Simulation summary

- Ga–P bond cleavage in Ga(OH)<sub>2</sub>(H<sub>2</sub>O)-PH<sub>2</sub> (a cluster model of GaP) by H<sub>3</sub>PO<sub>4</sub> in aqueous solution, no added explicit waters, c(etchant) = 1 mol dm⁻³, path starting with coordination of the new group to the metal: PBE0-D3(BJ)/SMD//B3LYP-D4 (remark: this method missed its lab check; includes the metal's uptake of water; the metal may hold too few waters) G<sub>rel</sub> of the reactant complex (RC) at 25 °C, with the infinitely separated reactants set to zero -42.4 kJ mol⁻¹, ΔG<sub>TS1</sub> referenced to the separate reactants (Ga–O bond making and H transfer, T = 25 °C) -20.2 kJ mol⁻¹, G(first intermediate) − G(separated reactants) at 25 °C (intermediate with the bond intact and a new non-water group on the metal) -52.6 kJ mol⁻¹, Gibbs free energy of TS2 (3 H transfers) relative to the separated reactants at 25 °C -3.7 kJ mol⁻¹, second-intermediate free energy referenced to the free reactants (bond not yet broken, entering group other than water bonded to the metal, 25 °C) -36.0 kJ mol⁻¹, Gibbs free energy change from the separated reactants to the product complex at 25 °C -28.5 kJ mol⁻¹